Simulation summary

NaLiBeGeSe4 (space group I-4), +0.5% uniaxial strain along [001] / revTPSS / hole mass (harmonic mean over directions) 0.657 m_e / energy relative to the unstrained cell 0.007 meV/atom / uniaxial stress, positive in tension 0.062 GPa
tetragonal BaCdMnZn₂As₂O₂ (space group I4mm, #107) / DFT-PBEsol / net magnetic moment 0.5 μB per atom
cubic YMo₄Cu₃O₁₂ (space group Im3̄, #204) / rMS-RPBEl (remark: doubtful: it includes the strain energy of another functional's geometry) / formation energy -1.4 eV per atom
tetragonal BaSrTi₂O₆ (space group P4mm, #99), under biaxial strain of +0.8% in the (001) plane / PET-MAD-S 1.6 (machine-learned potential) / volume 13 Å³ per atom